First-principles data

Q: What does HSE06 give for a native O interstitial adjacent to substitutional Ti on the Hf site (O_i–Ti_Hf) in orthorhombic HfO2 (hafnium dioxide) (No. 29) (charge +1, spin 1/2, about C1 symmetry, nucleus: O with 3 Hf at 2.06 to 2.14 Å, 2.59 Å from the atom with the most spin) (remark: this charge is never the stable one; the electron may be partly the host's own)?
A: The ¹⁷O isotropic hyperfine coupling constant is -5.28 MHz, the axial component of the ¹⁷O hyperfine tensor, (A∥ − A_iso)/2 is -3.69 MHz, the ¹⁷O quadrupole coupling constant is 2.31 MHz, the electric field gradient asymmetry parameter is 0.20, the Voronoi spin population of the atom is 0.020 electrons and the s contribution to the site's PAW-sphere spin magnetisation is 0.001 electrons.